Computed values

| Formula | System | Theory | Remark | Fermi level above the amorphous In₂O₃ VBM at which charge states +3 and +2 have equal formation energy [eV] |
|---|---|---|---|---|
| Si_In defect near the interface between amorphous HfO₂ and the amorphous In₂O₃ beneath it | 3.1 Å into the a-In₂O₃ from interface 1 | r2SCAN | one site in one model; a metastable level in HSE06; the glass itself may hold the carrier; includes a wider rearrangement of the stack; the same calculation in HSE06 missed its lab check | 1.08 |